* wurtzite zinc(II) oxide (space group P63mc), Ag_Zn–N_O center, charge 0, spin 1, about C1 symmetry, nucleus: Zn with 3 O at 1.95 to 1.98 Å and 1 N at 1.98 Å, 1.98 Å from the atom with the most spin: r2SCAN on HSE06 geometries (remark: the ground state is unsure; the isotropic part lacks core polarization) ⁶⁷Zn Fermi contact parameter a -12.8 MHz, b(⁶⁷Zn) (hyperfine convention A∥ = a + 2b) 2.14 MHz